DFT results

r2SCAN predicts that Ba3In2O6 in I4/mmm (+4.5% shear strain between [110] and [001]) has an E$_{strain}$ of 4.505 meV atom⁻¹ and a shearing stress (τ) of 1.844 GPa.
r2SCAN predicts that HfAuIn in F$\bar{4}$3m, #216 ((001)-plane biaxial strain: +1%) has an E$_{strain}$ of 2.494 meV atom⁻¹ and an average in-plane stress (tensile positive) of 1.822 GPa.
MACE-MPA-0 (machine-learned potential) gives Mo$_{2}$IrRh in P4/mmm, #123 ((001)-plane biaxial strain: +0.8%) an E$_{strain}$ of 3.218 meV atom⁻¹ and an average in-plane stress (tensile positive) of 4.333 GPa.
PET-MAD-S 1.6 (machine-learned potential) predicts that GaSb (+2.4% shear, axes [001] and [110]) has an E$_{strain}$ of 1.954 meV atom⁻¹ and a shearing stress (τ) of 0.904 GPa.
HSE06 predicts that Ta$_{2}$Co in I4/mcm, #140 ((110)-plane biaxial strain: +1%) has an E$_{strain}$ of 2.002 meV atom⁻¹ and an average in-plane stress (tensile positive) of 2.128 GPa.
PET-OMat-S+D3(BJ) (machine-learned potential) predicts that NaBO$_{2}$ in Cmc2$_{1}$, #36 (under uniaxial strain of +3% in the [010] direction, other dimensions fixed) (remark: doubtful: it relaxed to a cell whose proportions differ from the given one's by over 8%) has an E$_{strain}$ of 4.524 meV atom⁻¹ and a σ$_{uniaxial}$ (tensile > 0) of 3.717 GPa.
r2SCAN predicts that NbVO$_{5}$ in Ama2, #40 ((001)-plane biaxial strain: +1.2%) has an E$_{strain}$ of 0.985 meV atom⁻¹ and an average in-plane stress (tensile positive) of 0.653 GPa.
rVV10 predicts that Sn$_{3}$S$_{2}$Se$_{4}$ in Cm, #8 ((001)-plane biaxial strain: +1.5%) has an E$_{strain}$ of 2.274 meV atom⁻¹ and an average in-plane stress (tensile positive) of 0.907 GPa.
PET-OMAD-S (machine-learned potential) predicts that wurtzite CdS (under uniaxial strain of -2.25% in the [1$\bar{1}$00] direction, other dimensions fixed) has an E$_{strain}$ of 3.276 meV atom⁻¹ and a σ$_{uniaxial}$ (tensile > 0) of -1.899 GPa.
PBEsol predicts that Li$_{2}$NaInCl$_{6}$ in R3, #146 ((10$\bar{1}$0)-plane biaxial strain: -1.6%) has an E$_{strain}$ of 1.606 meV atom⁻¹ and an average in-plane stress (tensile positive) of -0.753 GPa.
PET-MAD-S 1.6 (machine-learned potential) gives MoN$_{2}$ in P$\bar{6}$m2, #187 ((0001)-plane biaxial strain: -3%) an E$_{strain}$ of 44.40 meV atom⁻¹ and an average in-plane stress (tensile positive) of -26.86 GPa.
r2SCAN predicts that Sr$_{3}$Ca$_{3}$SnS$_{8}$ in R$\bar{3}$m, #166 (under uniaxial strain of +1.5% in the [11$\bar{2}$0] direction) has an E$_{strain}$ of 1.326 meV atom⁻¹ and a σ$_{uniaxial}$ (tensile > 0) of 1.069 GPa.